{"compound": "ML Bi₂Se₃/Zr(0001)", "method": "r2SCAN+rVV10 with HSE06 band edges", "remark": "the sheet didn't stay whole; this method failed a lab check: a barrier's change between two contacts, against spectra", "hole barrier [eV]": 1.477}
{"compound": "amorphous Hf0.6Sm0.4O1.8 on GaN", "method": "r2SCAN with hybrid band edges", "remark": "a learned potential made the glass; 4f levels left out", "hole barrier [eV]": 1.147}
{"compound": "a-ZrO₂ with a GaPt overlayer", "method": "r2SCAN with HSE06 band edges", "remark": "a learned potential made the glass; doubtful", "hole barrier [eV]": 3.68}
{"compound": "a-HfO₂ with an In₃La overlayer", "method": "r2SCAN with HSE06 band edges", "remark": "a learned potential made the glass; doubtful", "hole barrier [eV]": 4.444}
{"compound": "amorphous Nd0.6B0.4O1.09N0.27 on GaN", "method": "r2SCAN with hybrid band edges", "remark": "a learned potential made the glass; 4f levels left out", "hole barrier [eV]": 0.186}
{"compound": "a-ZrO₂ with an Al overlayer", "method": "r2SCAN with HSE06 band edges", "remark": "a learned potential made the glass; doubtful", "hole barrier [eV]": 4.287}
{"compound": "amorphous Al0.6Sr0.4O1.3 on GaN", "method": "r2SCAN with hybrid band edges", "remark": "a learned potential made the glass", "hole barrier [eV]": 0.998}
{"compound": "a-Ge₀.₈Si₀.₂O₂ on 4H-SiC", "method": "r2SCAN with hybrid band edges", "remark": "a learned potential made the glass", "hole barrier [eV]": 3.398}
{"compound": "Ga3Zr on amorphous HfO2", "method": "r2SCAN with HSE06 band edges", "remark": "a learned potential made the glass; doubtful", "hole barrier [eV]": 4.093}
{"compound": "a-ZrO₂ with a crystalline AlTa overlayer, with 7 O/nm² at the interface", "method": "r2SCAN with HSE06 band edges", "remark": "a learned potential made the glass; doubtful", "hole barrier [eV]": 4.085}
{"compound": "Sc3Pt on amorphous HfSiO4", "method": "r2SCAN with HSE06 band edges", "remark": "a learned potential made the glass; doubtful", "hole barrier [eV]": 5.058}
{"compound": "monolayer BiOCl on Ag(100)", "method": "r2SCAN+rVV10 with HSE06 band edges", "remark": "this method failed a lab check: a barrier's change between two contacts, against spectra", "hole barrier [eV]": 3.892}
{"compound": "a-Ga₀.₉B₀.₁O₁.₅ on GaN", "method": "r2SCAN with hybrid band edges", "remark": "a learned potential made the glass", "hole barrier [eV]": 1.433}
{"compound": "a-ZrO₂ with a crystalline MoTa overlayer", "method": "r2SCAN with HSE06 band edges", "remark": "a learned potential made the glass; doubtful", "hole barrier [eV]": 3.998}
{"compound": "a-HfSiO₄ with a crystalline NbAlN₂ overlayer, with 7 O/nm² at the interface", "method": "r2SCAN with HSE06 band edges", "remark": "a learned potential made the glass; doubtful", "hole barrier [eV]": 3.656}
{"compound": "crystalline Nb on amorphous HfO2 with 7 O/nm² between them", "method": "r2SCAN with HSE06 band edges", "remark": "a learned potential made the glass; doubtful", "hole barrier [eV]": 3.825}
{"compound": "a-Al₂O₃ with a crystalline Ti₃Mo overlayer", "method": "r2SCAN with HSE06 band edges", "remark": "a learned potential made the glass; doubtful", "hole barrier [eV]": 4.721}
{"compound": "a-Ta₀.₉Si₀.₁O₁.₇₈N₀.₄₅ on GaN", "method": "r2SCAN with hybrid band edges", "remark": "a learned potential made the glass", "hole barrier [eV]": 0.107}
{"compound": "amorphous Al0.5La0.5O1.29N0.14 on 4H-SiC", "method": "r2SCAN with hybrid band edges", "remark": "a learned potential made the glass", "hole barrier [eV]": 1.393}
{"compound": "a-Si₀.₉Y₀.₁O₁.₉₅ on GaN", "method": "r2SCAN with hybrid band edges", "remark": "a learned potential made the glass", "hole barrier [eV]": 1.948}
{"compound": "Ni3Fe on amorphous Al2O3", "method": "r2SCAN with HSE06 band edges", "remark": "a learned potential made the glass; doubtful", "hole barrier [eV]": 3.812}
{"compound": "crystalline Al3Re on amorphous Al2O3 with 2 O/nm² between them", "method": "r2SCAN with HSE06 band edges", "remark": "a learned potential made the glass; doubtful", "hole barrier [eV]": 4.739}
{"compound": "crystalline MoN on amorphous ZrO2", "method": "r2SCAN with HSE06 band edges", "remark": "a learned potential made the glass; doubtful", "hole barrier [eV]": 3.663}
{"compound": "a-SiO₂ with a Cd₃Bi overlayer", "method": "r2SCAN with HSE06 band edges", "remark": "a learned potential made the glass; doubtful", "hole barrier [eV]": 5.306}
{"compound": "crystalline NbZrN2 on amorphous HfSiO4 with 2 O/nm² between them", "method": "r2SCAN with HSE06 band edges", "remark": "a learned potential made the glass; doubtful", "hole barrier [eV]": 4.278}
{"compound": "a-Sm₀.₉Ga₀.₁O₁.₅ on GaN", "method": "r2SCAN with hybrid band edges", "remark": "a learned potential made the glass; 4f levels left out", "hole barrier [eV]": 0.87}
{"compound": "a-HfO₂ with a crystalline WZr overlayer, with 4.5 O/nm² at the interface", "method": "r2SCAN with HSE06 band edges", "remark": "a learned potential made the glass; doubtful", "hole barrier [eV]": 4.263}
{"compound": "a-Ho₀.₆Ta₀.₄O₁.₉ on GaN", "method": "r2SCAN with hybrid band edges", "remark": "a learned potential made the glass; 4f levels left out", "hole barrier [eV]": 1.215}
{"compound": "a-Al₀.₇Si₀.₃O₀.₃₇N₀.₈₆ on GaN", "method": "r2SCAN with hybrid band edges", "remark": "a learned potential made the glass", "hole barrier [eV]": 0.039}
{"compound": "amorphous Nb0.6Si0.4O2.3 on 4H-SiC", "method": "r2SCAN with hybrid band edges", "remark": "a learned potential made the glass", "hole barrier [eV]": 2.658}
{"compound": "film of P6₃/mmc Zr(0001) on P4/nmm BiOCl(001)", "method": "r2SCAN+rVV10 with HSE06 band edges", "remark": "this method failed a lab check: a barrier's change between two metals on one substrate", "hole barrier [eV]": 1.85}
{"compound": "a-P₀.₈Sc₀.₂O₂.₃ on GaN", "method": "r2SCAN with hybrid band edges", "remark": "a learned potential made the glass", "hole barrier [eV]": 1.346}